Calculated properties

1. cubic Si4GeC3 (space group P-43m, No. 215), antimony substitutional on silicon, substitution level 1/16: DFT-PBEsol unit-cell parameter a 4.692 Å, mean dopant–neighbour distance over the 4 closest atoms 2.244 Å, volume change per atom 2.440 %
2. rhombohedral ZrNb3C4 (space group R-3m, No. 166), phosphorus substitutional on carbon (next to 3 Nb and 3 Zr), dopant: P, 25%: DFT-r2SCAN unit-cell parameter a 3.257 Å, cell length c 33.64 Å, mean dopant–neighbour distance over the 6 closest atoms 2.619 Å, volume change per atom 10.52 %
3. zinc-blende InP (space group F-43m, No. 216): DFT (LDA) unit-cell parameter a 5.826 Å, density 4.896 g cm⁻³, ⟨d_NN⟩ 2.523 Å, average distance between P and its 4 nearest neighbours 2.523 Å [experimental value: a = 5.867 Å (zincblende, 298 K), density 4.79 g/cm³ (theoretical density)]
4. monoclinic SnSi2O6 (space group C2, No. 5): DFT-PBEsol unit-cell parameter a 9.200 Å, b-axis length 4.865 Å, cell length c 5.680 Å
5. Fe2CoNiB2 (space group Fmm2): DFT-PBE unit-cell parameter a 4.201 Å, b-axis length 7.021 Å, cell length c 7.227 Å, density 7.819 g cm⁻³, ⟨d_NN⟩ 2.134 Å, minimum interatomic distance 2.100 Å
6. WC-type WN: DFT-PBE unit-cell parameter a 2.868 Å, cell length c 2.902 Å, density 15.89 g cm⁻³, ⟨d_NN⟩ 2.202 Å, minimum interatomic distance 2.202 Å [experimental value: a = 2.893, c = 2.826 Å (hexagonal, WC type (Bh), possibly oxygen-containing), density 15940 kg/m³, or 15.94 g/cm³ (hexagonal)]
7. CuPt-ordered InGaSb2, silicon substitutional on indium, substitution level 1/7: DFT-PBE unit-cell parameter a 4.519 Å, cell length c 22.31 Å, mean dopant–neighbour distance over the 4 closest atoms 2.650 Å, volume change per atom -1.261 %
8. BeSO4 (space group I-4): DFT-PBE unit-cell parameter a 4.600 Å, cell length c 6.981 Å [experimental value: a = 4.493, c = 6.894 Å (tetragonal)]
9. wurtzite InAs (space group P63mc): DFT-PBE unit-cell parameter a 4.368 Å, cell length c 7.176 Å, density 5.314 g cm⁻³, ⟨d_NN⟩ 2.678 Å, minimum interatomic distance 2.678 Å [experimental value: a = 4.274 Å (wurtzite); InAs (sphalerite, F-43m): density 5.66 g/cm³]
10. tetragonal MnAuIn4 (space group I422, No. 97): DFT-PBE unit-cell parameter a 6.916 Å, density 8.889 g cm⁻³, ⟨d_NN⟩ 2.891 Å, average distance between Au and its 10 nearest neighbours 2.913 Å
11. orthorhombic Si2CGe (space group Pmm2, No. 25), gallium substitutional on silicon (next to 2 Ge and 2 Si), substitution level 1/16: DFT-r2SCAN unit-cell parameter a 3.240 Å, b-axis length 3.662 Å, cell length c 5.204 Å, mean dopant–neighbour distance over the 4 closest atoms 2.400 Å, volume change per atom -0.560 %
12. monoclinic Hf2Nb2CN3 (space group Pm, No. 6), bismuth substitutional on niobium (next to 2 C and 4 N), substitution level 1/8: DFT-PBEsol unit-cell parameter a 5.531 Å, b-axis length 3.189 Å, cell length c 5.530 Å, mean dopant–neighbour distance over the 6 closest atoms 2.374 Å, volume change per atom 3.300 %
13. Sr2ZnN2 (space group I4/mmm), Y substituting for Sr, 1 in 10: DFT-r2SCAN unit-cell parameter a 3.818 Å, cell length c 12.74 Å, mean dopant–neighbour distance over the 5 closest atoms 2.486 Å, volume change per atom -2.598 %
14. Ta2O5 (space group Cmmm), F substituting for O (site 2 of 3), 10% F: DFT-PBE unit-cell parameter a 4.057 Å, b-axis length 12.85 Å, cell length c 3.858 Å, mean dopant–neighbour distance over the 3 closest atoms 2.248 Å, volume change per atom 1.552 %
15. trigonal ZnS (space group P3m1, No. 156), gallium substitutional on zinc, substitution level 1/18: DFT-PBE unit-cell parameter a 3.864 Å, cell length c 6.337 Å, mean dopant–neighbour distance over the 4 closest atoms 2.487 Å, volume change per atom 1.389 %
16. body-centered tetragonal In: DFT-PBEsol (remark: doubtful: the k-mesh, or the interpolation on it, may be too coarse) unit-cell parameter a 3.452 Å, cell length c 4.284 Å, ⟨d_NN⟩ 3.248 Å [experimental value: a = 3.252, c = 4.946 Å (tetragonal, 299 K)]
17. cubic CuTi2S4: DFT-PBE unit-cell parameter a 10.02 Å [experimental value: a = 9.994 Å (spinel)]
18. Ga2AlP3 (space group P3m1): DFT-PBE unit-cell parameter a 3.893 Å, cell length c 9.533 Å, density 3.442 g cm⁻³, ⟨d_NN⟩ 2.382 Å, minimum interatomic distance 2.381 Å
19. trigonal WMoSe3Te (space group P3m1, No. 156), tantalum substitutional on tungsten, substitution level 1/4: r2SCAN+D3(BJ) unit-cell parameter a 3.383 Å, cell length c 13.19 Å, mean dopant–neighbour distance over the 6 closest atoms 2.648 Å, volume change per atom 0.682 %
20. cubic BaSrMgTeO6 (space group F-43m, No. 216): DFT-PBEsol unit-cell parameter a 8.015 Å
21. monoclinic SnSSe (space group Cm, No. 8), bromine substitutional on selenium (site 4 of 4), substitution level 1/8: PBE+D3(BJ) unit-cell parameter a 24.67 Å, b-axis length 3.758 Å, cell length c 6.526 Å, mean dopant–neighbour distance over the 3 closest atoms 2.883 Å, volume change per atom 1.726 %
22. CdI2-type FeBr2, antimony substitutional on iron, dopant: Sb, 25%: rev-vdW-DF2 unit-cell parameter a 3.824 Å, cell length c 6.225 Å, mean dopant–neighbour distance over the 6 closest atoms 2.800 Å, volume change per atom 8.482 %
23. cubic ZrO2 (space group Fm-3m, No. 225): DFT-PBE unit-cell parameter a 5.102 Å, density 6.163 g cm⁻³, ⟨d_NN⟩ 2.209 Å, average distance between O and its 4 nearest neighbours 2.209 Å [experimental value: a = 5.065 Å (cubic), density 5.9 g/cm³ (cubic, stabilised with CaO)]
24. hexagonal NaSnSb (space group P63mc, No. 186): DFT-r2SCAN unit-cell parameter a 4.319 Å, cell length c 11.82 Å